Relaxed structures from a DFT study of Rh on Si's site at the perfect 60° dislocation in Si (Fd-3m)

They can include metastable forms and reference structures, such as a clean host or a free molecule. Learned potentials proposed many of the starting structures, and made any amorphous part.

The defect in the dipole's cell (RhSi575, charge +1), relaxed in r2SCAN:
576
Lattice="18.2425 -18.9558 -1.0481 21.6862 18.9558 0.6063 0 0 15.3992" pbc="T T T"
Si 23.825 -0.402 -0.179
Si 25.965 0.442 -0.189
Si 17.628 -2.762 -0.061
Si 19.819 -16.203 0.006
Si 22.105 -15.403 0.019
Si 20.049 -6.722 0.05
Si 22.261 -5.926 0.049
Si 15.478 -3.597 0.007
Si 22.106 -3.56 -0.033
Si 24.315 -2.74 -0.014
Si 15.465 -15.419 0.088
Si 15.636 -13.074 0.13
Si 22.272 -13.035 0.069
Si 24.547 -12.273 0.11
Si 17.844 -12.247 0.087
Si 17.89 -9.889 0.105
Si 24.593 -9.878 0.107
Si 20.101 -9.085 0.081
Si 13.5 -6.832 0.145
Si 26.84 -6.652 0.121
Si 15.642 -5.951 0.086
Si 29.089 -3.31 0.138
Si 11.299 -3.179 0.142
Si 13.543 -9.151 0.172
Si 26.849 -9.078 0.167
Si 29.093 -5.763 0.184
Si 11.348 -9.884 0.347
Si 31.528 -2.644 0.346
Si 10.893 -0.931 0.33
Si 32.22 -0.334 0.443
Si 9.128 -6.144 0.48
Si 38.794 -0.428 0.507
Si 34.49 0.388 0.523
Si 6.912 -6.781 0.602
Si 9.145 -3.857 0.586
Si 4.99 -2.747 0.753
Si 34.924 2.734 0.754
Si 30.85 3.858 0.866
Si 33.026 6.752 0.872
Si 5.434 -0.412 0.966
Si 7.709 0.308 1.037
Si 1.144 0.41 0.97
Si 30.808 6.139 1
Si 8.399 2.617 1.132
Si 28.595 9.87 1.137
Si 29.041 0.91 1.154
Si 10.842 3.288 1.341
Si 10.841 5.741 1.295
Si 26.438 6.821 1.338
Si 13.087 9.058 1.313
Si 26.397 9.139 1.308
Si 24.301 13.068 1.347
Si 28.689 3.167 1.367
Si 17.678 5.911 1.433
Si 24.297 5.937 1.397
Si 13.095 6.632 1.359
Si 19.889 6.71 1.432
Si 19.836 9.073 1.4
Si 15.343 9.859 1.372
Si 22.047 9.878 1.375
Si 22.095 12.237 1.393
Si 15.389 12.254 1.368
Si 17.663 13.018 1.408
Si 24.457 15.419 1.415
Si 15.625 2.724 1.496
Si 22.316 2.747 1.545
Si 17.834 3.546 1.516
Si 24.468 3.585 1.48
Si 17.83 15.386 1.455
Si 20.116 16.186 1.471
Si 13.977 -0.458 1.675
Si 20.54 -0.415 1.729
Si 16.116 0.387 1.664
Si 22.717 0.404 1.737
Si 27.181 -0.299 1.761
Si 18.759 -15.399 1.943
Si 18.755 -3.57 1.881
Si 25.541 -3.501 1.944
Si 14.378 -2.809 1.927
Si 20.94 -2.763 1.87
Si 16.526 -16.243 1.964
Si 18.928 -13.039 2
Si 21.168 -12.238 1.995
Si 21.219 -9.87 2.005
Si 16.794 -9.103 2.036
Si 23.457 -9.082 2.022
Si 16.734 -6.747 2.012
Si 23.419 -6.702 1.985
Si 18.921 -5.932 1.967
Si 25.653 -5.886 2.023
Si 12.365 -3.906 2.046
Si 27.782 -2.613 1.999
Si 14.572 -12.275 2.066
Si 14.603 -9.926 2.096
Si 27.973 -9.924 2.11
Si 30.227 -6.623 2.134
Si 12.436 -6.189 2.122
Si 32.516 -5.885 2.241
Si 10.235 -9.164 2.302
Si 32.635 -3.498 2.277
Si 34.984 -2.768 2.34
Si 31.16 0.698 2.265
Si 10.231 -6.862 2.365
Si 35.507 -0.439 2.427
Si 8.125 -2.953 2.546
Si 37.772 0.379 2.451
Si 5.864 -5.962 2.55
Si 5.938 -3.636 2.646
Rh 33.94 3.609 2.681
Si 10.847 -0.899 2.776
Si 31.763 2.936 2.756
Si 34.047 5.922 2.779
Si 2.188 -0.399 2.895
Si 4.476 0.404 2.935
Si 8.568 -0.671 2.958
Si 4.949 2.741 2.993
Si 29.713 6.834 2.974
Si 29.695 9.136 3.034
Si 7.297 3.462 3.059
Si 7.418 5.854 3.092
Si 27.549 6.053 3.245
Si 9.708 6.596 3.197
Si 11.962 9.899 3.22
Si 25.307 9.937 3.226
Si 12.15 2.623 3.322
Si 14.287 5.875 3.306
Si 16.522 6.69 3.345
Si 23.191 6.728 3.32
Si 16.482 9.071 3.307
Si 23.136 9.083 3.294
Si 18.72 9.86 3.324
Si 18.772 12.229 3.332
Si 25.344 12.263 3.258
Si 21.013 13.028 3.329
Si 25.569 2.797 3.421
Si 14.398 3.493 3.385
Si 21.18 3.558 3.449
Si 27.658 3.728 3.378
Si 21.008 5.917 3.364
Si 21.189 15.388 3.386
Si 23.432 16.219 3.369
Si 12.691 0.304 3.503
Si 18.997 2.747 3.463
Si 17.223 -0.424 3.631
Si 19.387 0.4 3.625
Si 23.925 -0.391 3.686
Si 26.092 0.486 3.687
Si 22.109 -3.555 3.816
Si 17.636 -2.767 3.796
Si 24.324 -2.74 3.839
Si 19.818 -16.198 3.858
Si 15.459 -15.413 3.873
Si 22.101 -15.396 3.87
Si 22.27 -13.03 3.918
Si 17.844 -12.246 3.933
Si 20.102 -9.083 3.928
Si 20.05 -6.719 3.897
Si 15.641 -5.957 3.942
Si 22.264 -5.922 3.897
Si 15.489 -3.602 3.852
Si 11.222 -2.999 3.856
Si 15.633 -13.066 3.973
Si 24.544 -12.269 3.958
Si 17.89 -9.887 3.954
Si 24.591 -9.876 3.956
Si 26.847 -9.079 4.015
Si 13.512 -6.87 4.049
Si 26.836 -6.654 3.97
Si 29.087 -5.767 4.03
Si 29.073 -3.318 3.979
Si 13.544 -9.183 4.054
Si 11.34 -9.901 4.19
Si 31.494 -2.65 4.181
Si 32.045 -0.313 4.206
Si 9.136 -6.098 4.318
Si 34.374 0.406 4.282
Si 6.922 -6.755 4.444
Si 9.136 -3.799 4.41
Si 38.805 -0.432 4.363
Si 34.908 2.75 4.537
Si 5.015 -2.748 4.62
Si 33.008 6.735 4.744
Si 1.133 0.417 4.815
Si 30.811 3.797 4.769
Si 5.534 -0.424 4.857
Si 30.793 6.092 4.863
Si 7.879 0.287 4.975
Si 8.432 2.623 4.993
Si 28.598 9.893 4.983
Si 26.424 6.86 5.134
Si 26.393 9.171 5.128
Si 10.858 3.296 5.2
Si 10.847 5.746 5.15
Si 24.297 5.943 5.241
Si 13.098 6.634 5.211
Si 13.088 9.059 5.165
Si 15.344 9.858 5.224
Si 22.048 9.878 5.227
Si 22.097 12.239 5.245
Si 15.391 12.251 5.221
Si 24.307 13.064 5.209
Si 15.614 2.724 5.344
Si 28.72 2.978 5.33
Si 24.455 3.589 5.332
Si 17.675 5.908 5.285
Si 19.887 6.707 5.286
Si 19.836 9.073 5.252
Si 17.664 13.016 5.26
Si 17.833 15.383 5.307
Si 24.472 15.418 5.279
Si 20.116 16.183 5.32
Si 22.307 2.754 5.387
Si 17.83 3.54 5.367
Si 13.845 -0.503 5.498
Si 16.012 0.376 5.499
Si 20.552 -0.414 5.559
Si 22.715 0.41 5.553
Si 18.762 -3.571 5.734
Si 20.944 -2.761 5.72
Si 27.244 -0.324 5.68
Si 16.485 -16.229 5.801
Si 18.736 -15.398 5.784
Si 21.164 -12.241 5.846
Si 23.415 -6.707 5.836
Si 18.931 -5.929 5.818
Si 12.293 -3.738 5.81
Si 25.538 -3.511 5.797
Si 14.38 -2.811 5.764
Si 18.922 -13.04 5.85
Si 14.596 -12.272 5.924
Si 21.215 -9.873 5.855
Si 16.802 -9.094 5.887
Si 23.454 -9.087 5.872
Si 16.747 -6.739 5.863
Si 12.388 -6.063 5.939
Si 25.649 -5.894 5.875
Si 27.785 -2.643 5.859
Si 14.631 -9.946 5.956
Si 27.974 -9.919 5.96
Si 30.227 -6.615 5.982
Si 10.239 -9.149 6.144
Si 32.516 -5.871 6.085
Si 32.633 -3.477 6.117
Si 10.223 -6.843 6.202
Si 34.974 -2.739 6.17
Si 35.453 -0.389 6.232
Si 31.366 0.648 6.223
Si 37.745 0.391 6.276
Si 5.881 -5.958 6.406
Si 8.186 -2.952 6.42
Si 29.088 0.878 6.407
Si 5.982 -3.628 6.511
Si 33.984 3.632 6.528
Si 31.804 2.93 6.634
Si 34.077 5.956 6.632
Si 2.167 -0.395 6.726
Si 4.437 0.416 6.745
Si 4.948 2.746 6.835
Si 29.702 6.852 6.818
Si 8.769 -0.728 6.916
Si 7.297 3.478 6.9
Si 7.417 5.864 6.938
Si 29.7 9.152 6.875
Si 9.708 6.603 7.045
Si 27.577 3.894 7.14
Si 27.499 6.175 7.061
Si 23.142 9.085 7.145
Si 11.962 9.905 7.069
Si 25.326 9.912 7.087
Si 25.362 12.249 7.114
Si 12.153 2.592 7.182
Si 14.396 3.483 7.239
Si 14.284 5.868 7.158
Si 21.016 5.916 7.215
Si 16.518 6.686 7.196
Si 23.2 6.731 7.171
Si 16.48 9.067 7.158
Si 18.717 9.858 7.175
Si 18.769 12.227 7.183
Si 21.009 13.026 7.179
Si 21.181 15.386 7.234
Si 23.418 16.224 7.212
Si 19 2.748 7.313
Si 25.565 2.791 7.257
Si 21.185 3.556 7.303
Si 17.222 -0.418 7.447
Si 12.754 0.278 7.426
Si 23.822 -0.403 7.52
Si 19.399 0.4 7.455
Si 25.961 0.441 7.509
Si 17.629 -2.761 7.639
Si 19.809 -16.2 7.701
Si 22.098 -15.402 7.717
Si 20.049 -6.722 7.75
Si 22.26 -5.926 7.748
Si 15.479 -3.596 7.707
Si 22.105 -3.561 7.666
Si 24.313 -2.74 7.686
Si 15.473 -15.428 7.76
Si 15.637 -13.078 7.833
Si 22.27 -13.035 7.768
Si 24.546 -12.273 7.81
Si 17.842 -12.248 7.786
Si 17.89 -9.889 7.805
Si 24.592 -9.878 7.807
Si 20.101 -9.085 7.78
Si 13.501 -6.83 7.844
Si 26.841 -6.651 7.821
Si 15.643 -5.948 7.786
Si 29.091 -3.308 7.839
Si 11.3 -3.179 7.842
Si 13.541 -9.147 7.874
Si 26.849 -9.077 7.866
Si 29.094 -5.762 7.884
Si 11.343 -9.877 8.04
Si 31.532 -2.638 8.046
Si 10.893 -0.93 8.031
Si 32.223 -0.33 8.144
Si 9.129 -6.145 8.179
Si 38.787 -0.421 8.204
Si 34.494 0.401 8.21
Si 6.913 -6.783 8.301
Si 9.145 -3.859 8.284
Si 34.944 2.732 8.422
Si 4.99 -2.747 8.454
Si 30.79 3.843 8.594
Si 33.023 6.774 8.579
Si 5.433 -0.412 8.667
Si 7.708 0.307 8.738
Si 1.139 0.413 8.667
Si 30.811 6.128 8.697
Si 8.396 2.617 8.833
Si 28.596 9.868 8.839
Si 29.042 0.914 8.851
Si 28.637 3.162 9.045
Si 10.842 3.288 9.042
Si 10.841 5.742 8.995
Si 26.437 6.818 9.039
Si 13.087 9.059 9.013
Si 26.398 9.136 9.008
Si 24.302 13.068 9.048
Si 17.679 5.912 9.133
Si 24.296 5.936 9.097
Si 13.095 6.633 9.059
Si 19.89 6.711 9.133
Si 19.836 9.075 9.1
Si 15.343 9.862 9.071
Si 22.048 9.878 9.076
Si 22.096 12.238 9.093
Si 15.389 12.258 9.067
Si 17.66 13.031 9.103
Si 17.825 15.405 9.15
Si 24.457 15.419 9.116
Si 15.627 2.725 9.197
Si 22.314 2.748 9.245
Si 17.837 3.547 9.218
Si 24.464 3.584 9.178
Si 20.114 16.192 9.168
Si 13.977 -0.457 9.374
Si 20.541 -0.413 9.428
Si 16.117 0.388 9.364
Si 22.717 0.405 9.437
Si 27.183 -0.297 9.457
Si 18.751 -15.398 9.642
Si 18.757 -3.567 9.58
Si 25.542 -3.5 9.643
Si 14.378 -2.807 9.626
Si 20.941 -2.761 9.569
Si 16.515 -16.239 9.663
Si 18.928 -13.038 9.7
Si 21.167 -12.238 9.695
Si 21.219 -9.871 9.705
Si 16.796 -9.096 9.735
Si 23.457 -9.082 9.722
Si 16.739 -6.742 9.711
Si 23.419 -6.702 9.685
Si 18.923 -5.928 9.667
Si 25.653 -5.886 9.722
Si 12.366 -3.906 9.746
Si 27.783 -2.611 9.699
Si 14.576 -12.258 9.765
Si 14.613 -9.922 9.794
Si 27.973 -9.924 9.81
Si 30.227 -6.623 9.834
Si 12.436 -6.188 9.822
Si 32.517 -5.883 9.94
Si 10.237 -9.162 10.004
Si 32.635 -3.497 9.977
Si 34.981 -2.759 10.041
Si 31.165 0.709 9.963
Si 10.232 -6.862 10.065
Si 35.498 -0.428 10.13
Si 5.865 -5.964 10.25
Si 8.127 -2.956 10.246
Si 37.766 0.381 10.151
Si 5.939 -3.638 10.346
Si 33.948 3.62 10.365
Si 10.847 -0.898 10.476
Si 31.751 2.933 10.454
Si 34.057 5.947 10.472
Si 2.183 -0.397 10.594
Si 4.473 0.404 10.634
Si 8.568 -0.674 10.658
Si 4.941 2.741 10.692
Si 29.717 6.829 10.674
Si 29.699 9.131 10.734
Si 7.292 3.463 10.759
Si 7.417 5.854 10.792
Si 27.552 6.049 10.944
Si 9.707 6.596 10.897
Si 11.961 9.899 10.919
Si 25.309 9.935 10.927
Si 12.151 2.624 11.022
Si 14.287 5.876 11.005
Si 16.522 6.692 11.045
Si 23.193 6.727 11.021
Si 16.482 9.073 11.007
Si 23.138 9.082 10.995
Si 18.719 9.866 11.022
Si 18.769 12.238 11.029
Si 25.345 12.261 10.958
Si 21.012 13.032 11.027
Si 25.561 2.795 11.123
Si 14.399 3.493 11.085
Si 27.646 3.724 11.078
Si 21.009 5.917 11.065
Si 21.186 15.393 11.084
Si 23.43 16.221 11.068
Si 12.691 0.305 11.203
Si 19.002 2.749 11.166
Si 21.187 3.559 11.154
Si 17.225 -0.423 11.331
Si 19.389 0.401 11.325
Si 23.927 -0.392 11.385
Si 26.094 0.487 11.386
Si 22.109 -3.555 11.515
Si 17.637 -2.766 11.496
Si 24.324 -2.74 11.538
Si 19.806 -16.198 11.56
Si 15.461 -15.429 11.598
Si 22.094 -15.395 11.572
Si 22.268 -13.03 11.618
Si 17.841 -12.25 11.633
Si 20.102 -9.085 11.628
Si 20.05 -6.72 11.596
Si 15.642 -5.955 11.641
Si 22.264 -5.923 11.596
Si 15.49 -3.6 11.551
Si 11.222 -2.999 11.556
Si 15.631 -13.075 11.668
Si 24.543 -12.269 11.658
Si 17.89 -9.89 11.652
Si 24.591 -9.876 11.655
Si 26.847 -9.078 11.715
Si 13.514 -6.87 11.748
Si 26.837 -6.653 11.669
Si 29.088 -5.766 11.729
Si 29.076 -3.316 11.679
Si 13.545 -9.18 11.751
Si 11.34 -9.904 11.895
Si 31.499 -2.646 11.883
Si 32.052 -0.312 11.901
Si 9.139 -6.101 12.02
Si 34.394 0.409 12.02
Si 6.924 -6.756 12.143
Si 9.138 -3.802 12.112
Si 38.801 -0.43 12.063
Si 5.014 -2.748 12.318
Si 34.925 2.73 12.251
Si 33.016 6.744 12.432
Si 1.128 0.417 12.515
Si 30.803 3.785 12.458
Si 5.533 -0.424 12.555
Si 30.804 6.083 12.56
Si 7.878 0.286 12.674
Si 8.43 2.623 12.691
Si 28.601 9.891 12.682
Si 10.847 5.746 12.849
Si 26.428 6.858 12.833
Si 26.396 9.169 12.829
Si 10.857 3.296 12.899
Si 24.301 5.943 12.942
Si 13.098 6.634 12.91
Si 13.088 9.059 12.864
Si 19.836 9.075 12.949
Si 15.344 9.859 12.924
Si 22.048 9.879 12.926
Si 22.097 12.24 12.944
Si 15.391 12.252 12.921
Si 24.307 13.064 12.907
Si 15.615 2.725 13.043
Si 28.723 2.983 13.031
Si 24.469 3.59 13.043
Si 17.675 5.908 12.984
Si 19.888 6.708 12.984
Si 17.663 13.019 12.961
Si 17.832 15.388 13.007
Si 24.472 15.419 12.977
Si 20.115 16.186 13.021
Si 22.317 2.755 13.095
Si 17.831 3.54 13.067
Si 13.845 -0.503 13.197
Si 16.012 0.376 13.199
Si 20.554 -0.413 13.259
Si 22.719 0.41 13.253
Si 18.763 -3.571 13.433
Si 20.945 -2.761 13.419
Si 27.246 -0.324 13.38
Si 16.482 -16.236 13.514
Si 18.734 -15.401 13.501
Si 21.163 -12.242 13.547
Si 23.415 -6.707 13.536
Si 18.932 -5.929 13.517
Si 12.293 -3.739 13.51
Si 25.538 -3.511 13.496
Si 14.38 -2.812 13.463
Si 18.921 -13.042 13.55
Si 14.595 -12.272 13.618
Si 21.215 -9.874 13.555
Si 16.803 -9.094 13.585
Si 23.454 -9.087 13.572
Si 16.748 -6.74 13.561
Si 12.389 -6.064 13.638
Si 25.65 -5.894 13.575
Si 27.785 -2.643 13.557
Si 14.632 -9.947 13.651
Si 27.974 -9.919 13.659
Si 30.227 -6.616 13.682
Si 10.243 -9.153 13.845
Si 32.515 -5.874 13.787
Si 32.634 -3.481 13.818
Si 10.225 -6.847 13.908
Si 34.978 -2.755 13.888
Si 35.458 -0.413 13.939
Si 31.367 0.644 13.919
Si 37.744 0.383 13.985
Si 5.881 -5.958 14.105
Si 8.186 -2.953 14.119
Si 29.091 0.879 14.106
Si 5.982 -3.628 14.21
Si 34.002 3.624 14.237
Si 31.823 2.924 14.31
Si 34.078 5.95 14.323
Si 2.168 -0.395 14.425
Si 4.437 0.416 14.444
Si 4.948 2.746 14.533
Si 29.709 6.853 14.509
Si 8.769 -0.728 14.615
Si 7.297 3.477 14.598
Si 7.417 5.864 14.637
Si 29.703 9.153 14.575
Si 9.708 6.603 14.745
Si 27.506 6.179 14.762
Si 23.142 9.085 14.844
Si 11.962 9.904 14.769
Si 25.326 9.913 14.785
Si 25.361 12.249 14.813
Si 12.153 2.592 14.88
Si 14.395 3.482 14.938
Si 27.611 3.9 14.855
Si 14.283 5.868 14.858
Si 21.016 5.916 14.914
Si 16.518 6.686 14.895
Si 23.201 6.731 14.871
Si 16.48 9.066 14.857
Si 18.717 9.857 14.873
Si 18.77 12.225 14.881
Si 21.009 13.025 14.878
Si 21.181 15.386 14.933
Si 23.418 16.223 14.911
Si 19.001 2.747 15.013
Si 25.591 2.797 14.973
Si 21.186 3.556 15.004
Si 17.223 -0.419 15.146
Si 12.754 0.278 15.126
Si 19.399 0.399 15.155
